1. Ag2ZnGeSe4 (No. 82), Sb at the Ge position (Sb_Ge): r2SCAN with HSE06 band edges transition level above valence band (+1/0) 0.81 eV, transition level below conduction band (+1/0) 0.45 eV, transition level above valence band (0/-1) 1.24 eV, transition level below conduction band (0/-1) 0.01 eV
2. LuYO2(O2) (No. 8), missing Y atom (v_Y): DFT-HSE06 transition level above valence band (-2/-3) 1.95 eV, transition level below conduction band (-2/-3) 3.91 eV
3. β-Si3N4 (P63/m), Mg on Si's site next to Mg on Si's site: PBE0 transition level above valence band (-2/-3) 2.69 eV
4. Tb3ONSe2 (No. 12), missing Tb atom (v_Tb), 4i site at (0.19, 0, 0.68): DD-RSH-CAM (remark: 4f levels left out) transition level above valence band (+3/+1) 0.68 eV, transition level below conduction band (+3/+1) 2.61 eV, transition level above valence band (-2/-3) 1.72 eV, transition level below conduction band (-2/-3) 1.56 eV
5. BaBiSbO6 (No. 163), K at the Ba position (K_Ba): DFT-HSE06 transition level above valence band (+1/-1) 0.84 eV, transition level below conduction band (+1/-1) 2.52 eV
6. scheelite-type BaMoO4 (No. 88), missing Mo atom (v_Mo): r2SCAN with HSE06 band edges transition level above valence band (+2/+1) 1.42 eV, transition level below conduction band (+2/+1) 4.16 eV, transition level above valence band (+1/0) 3.13 eV, transition level below conduction band (+1/0) 2.46 eV, transition level above valence band (0/-1) 3.56 eV, transition level below conduction band (0/-1) 2.03 eV
7. wurtzite GaN, complex formed by Fe at the Ga position and Al at the Ga position (Fe_Ga–Al_Ga): DFT-r2SCAN transition level above valence band (0/-1) 2.48 eV
8. Bi2ZnZrO6 (No. 146), antisite Zr on the Zn sublattice (Zr_Zn): DD-RSH-CAM (remark: further charges may be stable) transition level above valence band (+2/0) 3.62 eV, transition level below conduction band (+2/0) 1.22 eV
9. CaCdSn2Se4 (No. 10), Li at the Ca position (Li_Ca): r2SCAN+rVV10 with HSE06 band edges transition level above valence band (0/-1) 0.00 eV, transition level below conduction band (0/-1) 0.27 eV
10. monoclinic HfO2 (P21/c), Ca on Hf's site next to interstitial Li: PBE0 (remark: at or just beyond a band edge in HSE06) transition level above valence band (-1/-2) 6.15 eV, transition level below conduction band (-1/-2) 0.30 eV
11. alpha-Mg3Sb2, H in an interstitial position (H_i): r2SCAN+rVV10 with HSE06 band edges transition level above valence band (+1/-1) 0.17 eV, transition level below conduction band (+1/-1) 0.45 eV
12. HfSiO4 (I41/amd), B on Si's site next to P on Si's site: PBE0 (remark: some electrons of B_Si–P_Si(-4) may be the host's own; B_Si–P_Si(-4) may not be converged) transition level above valence band (-2/-4) 7.04 eV
13. LaOS (Cmce), O vacancy: DD-RSH-CAM transition level above valence band (+2/0) 0.67 eV, transition level below conduction band (+2/0) 2.35 eV
14. monoclinic ZrO2 (No. 14), complex formed by Nb at the Zr position and Hf at the Zr position (Nb_Zr–Hf_Zr): PBE0 transition level above valence band (+1/0) 4.18 eV, transition level above valence band (0/-1) 4.82 eV
15. MgCd2Te3 (No. 9), N at the Te position (N_Te), on the 4a site, fractional coordinates 0.38, 0.42, 0.13: r2SCAN+rVV10 with HSE06 band edges transition level above valence band (0/-1) 0.10 eV, transition level below conduction band (0/-1) 2.05 eV
16. RbBSe3 (No. 14), Sb at the Se position (Sb_Se), 4e site (0.44, 0.68, 0.68): DFT-HSE06 transition level above valence band (+1/0) 0.70 eV, transition level below conduction band (+1/0) 1.80 eV, transition level above valence band (0/-1) 0.93 eV, transition level below conduction band (0/-1) 1.57 eV
17. BaAgSF (No. 129), missing F atom (v_F): DFT-HSE06 transition level above valence band (+1/0) 2.50 eV, transition level below conduction band (+1/0) 0.02 eV
18. InN (No. 216), antisite In on the N sublattice (In_N): DFT-HSE06 (remark: further charges may be stable) transition level above valence band (+1/0) 0.47 eV, transition level below conduction band (+1/0) 0.00 eV
19. HP2-SiS2 (No. 14), F at the S position (F_S), 4e site (0.41, 0.14, 0.58): r2SCAN with HSE06 band edges transition level above valence band (+1/0) 1.88 eV, transition level below conduction band (+1/0) 1.98 eV, transition level above valence band (0/-1) 2.76 eV, transition level below conduction band (0/-1) 1.10 eV
20. MoO3 (No. 176), Nb at the Mo position (Nb_Mo): r2SCAN with HSE06 band edges transition level above valence band (+2/+1) 1.19 eV, transition level below conduction band (+2/+1) 3.13 eV, transition level above valence band (+1/0) 1.65 eV, transition level below conduction band (+1/0) 2.67 eV, transition level above valence band (0/-1) 1.69 eV, transition level below conduction band (0/-1) 2.63 eV
21. O-form P2O5, H in an interstitial position (H_i): DFT-HSE06 transition level above valence band (+1/-1) 4.69 eV, transition level below conduction band (+1/-1) 2.93 eV
22. ZnGa4As4S (No. 160), C at the As position (C_As), on the 3a site, fractional coordinates 0, 0, 0.75: DFT-HSE06 transition level above valence band (0/-1) 0.04 eV, transition level below conduction band (0/-1) 1.39 eV
23. Na2LuMoO4(PO4) (No. 73), missing Na atom (v_Na): r2SCAN with HSE06 band edges transition level above valence band (0/-1) 1.40 eV, transition level below conduction band (0/-1) 4.31 eV
24. zinc-blende AlAs (No. 216), complex formed by H in an interstitial position and O at the As position (H_i–O_As): DFT-HSE06 (remark: the host may rearrange around O_As–H_i(-2); at or just beyond a band edge in HSE06) transition level above valence band (0/-2) 2.13 eV, transition level below conduction band (0/-2) -0.04 eV